Task: estimate the r2SCAN+rVV10 result for LaCoSn2Bi in P4/mmm.
Answer: bulk modulus 74 GPa

Task: estimate the r²SCAN result for HfTi5Al3 in P6_3/mcm.
Answer: bulk modulus 113 GPa

Task: estimate the r²SCAN result for Ni4RuPt3 in C2/m.
Answer: bulk modulus 225 GPa

Task: estimate the r²SCAN result for Y3RhPd2 in Cmmm.
Answer: bulk modulus 102 GPa

Task: estimate the r²SCAN result for CaNiSn2 in Cmcm.
Answer: bulk modulus 64 GPa

Task: estimate the r²SCAN result for Ba3SrRu2O9 in C2/c.
Answer: bulk modulus 95 GPa

Task: estimate the r2SCAN+rVV10 result for C4H3CuI2N2 in P2_1/c.
Answer: bulk modulus 21 GPa

Task: estimate the r²SCAN result for La2MgZn3Ge4 in P-4m2.
Answer: bulk modulus 71 GPa

Task: estimate the r2SCAN+U result for CoMn5(PO4)6 in P1.
Answer: bulk modulus 138 GPa

Q: What does r2SCAN+rVV10 give for C2H5Cl in P2_1/c?
A: The bulk modulus is 9 GPa.

Task: estimate the r²SCAN result for RhPdZnIn in Pmmm.
Answer: bulk modulus 164 GPa

Task: estimate the r²SCAN result for ZrCr3 in R-3m.
Answer: bulk modulus 84 GPa

Task: estimate the r²SCAN result for Sr5In2 in Ibam.
Answer: bulk modulus 21 GPa

Task: estimate the r²SCAN result for Ta3W2Mo in P4/mmm.
Answer: bulk modulus 251 GPa

Q: What does r²SCAN give for MoMn4Al in F-43m?
A: The bulk modulus is 93 GPa.

Q: What does r2SCAN+U give for BiNiO3 in R-3?
A: The bulk modulus is 140 GPa.

Task: estimate the r²SCAN result for CaMgZn2O4 in I-42m.
Answer: bulk modulus 105 GPa

Task: estimate the r²SCAN result for Ni2MnS4 in Imma.
Answer: bulk modulus 83 GPa

Task: estimate the r²SCAN result for BaNb5O8 in P4/m.
Answer: bulk modulus 187 GPa

Q: What does r²SCAN give for FePt9In2 in P4/mmm?
A: The bulk modulus is 227 GPa.

Q: What does r²SCAN give for ScZr2Co2 in P4/mbm?
A: The bulk modulus is 107 GPa.

Q: What does r2SCAN+rVV10 give for PdSeO3 in C2/m?
A: The bulk modulus is 37 GPa.

Q: What does r²SCAN give for Cr4Mn5Al in P4/mmm?
A: The bulk modulus is 84 GPa.

Q: What does r²SCAN give for NiHfON in P21/m?
A: The bulk modulus is 183 GPa.

Q: What does r²SCAN give for La4NiIn12 in Im-3m?
A: The bulk modulus is 61 GPa.

Task: estimate the r²SCAN result for AgAuSe in C2/m.
Answer: bulk modulus 32 GPa

Task: estimate the r2SCAN+rVV10 result for C8H18ClLiN2O4 in Fdd2.
Answer: bulk modulus 15 GPa

Task: estimate the r2SCAN+rVV10 result for Sr2LaAgTe4 in P2/m.
Answer: bulk modulus 42 GPa

Task: estimate the r2SCAN+rVV10 result for HgCdS2 in I-42d.
Answer: bulk modulus 62 GPa

Q: What does r²SCAN give for La2Y5Sc2 in P-1?
A: The bulk modulus is 35 GPa.

Q: What does r²SCAN give for Y2ScZn6 in P6/mmm?
A: The bulk modulus is 77 GPa.

Q: What does r²SCAN give for YbRhAl in Pnma?
A: The bulk modulus is 102 GPa.